Computed values

Calculations on the (100) surface of HgTl4S2 (P-1) (7.8 Å film) with PET-MAD-S 1.6+D3(BJ) (machine-learned potential) yield an E_surf of 0.3 J/m². With r2SCAN, we obtain for the (100) TaNb₂CrN₂ surface (P4/nmm, no. 129) (4.6 Å film) an E_surf of 2.9 J/m². With PBEsol, we obtain for the (001) PtPd₄Cu₄ surface (I4/mmm, no. 139) (5.6 Å film) an E_surf of 1.9 J/m². With vdW-DF2, we obtain for the (0001) AuAl surface (P6₃/mcm, no. 193) (9.5 Å film) (remark: doubtful: it includes the strain energy of another functional's geometry) an E_surf of 0.5 J/m². With HSE06, we obtain for the (100) SrZnOTe surface (Cmc2₁, no. 36) (8.5 Å film) an E_surf of 0.4 J/m². With PBEsol, we obtain for the (010) surface of Bi3InTe6 (Cmc21) (7.6 Å film) an E_surf of 0.3 J/m². With MACE-MPA-0 (machine-learned potential), we obtain for the (101̄0) Y₃PtGa₃Sn₂ surface (P6̄2m, no. 189) (6.3 Å film) an E_surf of 0.9 J/m². With r2SCAN, we obtain for the (001) Mg₂Pd₃Zn₄ surface (C2/m, no. 12) (15.0 Å film) an E_surf of 1.5 J/m². Calculations on the (101̄0) Ba₃MnSb₂O₆ surface (P3̄m1, no. 164) (10.0 Å film) with HSE06 (remark: doubtful: it includes the strain energy of another functional's geometry) yield an E_surf of 0.3 J/m². Calculations on the (100) BaNi₂Ga₂ surface (I4/mmm, no. 139) (4.2 Å film) with r2SCAN yield an E_surf of 0.8 J/m². With PBEsol, we obtain for the (001) Ti₂Cr₂C₃ surface (C2/m, no. 12) (9.6 Å film) an E_surf of 2.5 J/m². With HSE06, we obtain for the (100) ScZr₂Zn₅ surface (I4/mmm, no. 139) (11.1 Å film) (remark: doubtful: it includes the strain energy of another functional's geometry) an E_surf of 1.6 J/m². Calculations on the (010) Pt₃Ni₄ surface (Immm, no. 71) (8.9 Å film) with BEEF-vdW (remark: doubtful: it includes the strain energy of another functional's geometry) yield an E_surf of 2.0 J/m². Calculations on the (100) HfSi₂C₃ surface (Imm2, no. 44) (9.6 Å film) with r2SCAN+D3(BJ) yield an E_surf of 2.3 J/m². Calculations on the (11-20) surface of Sc2SbSe (P-6m2) (5.9 Å film) with HSE06 (remark: doubtful: it includes the strain energy of another functional's geometry) yield an E_surf of 1.0 J/m². Calculations on the (110) RuPtNi₂ surface (P4/mmm, no. 123) (9.3 Å film) with r2SCAN yield an E_surf of 2.6 J/m².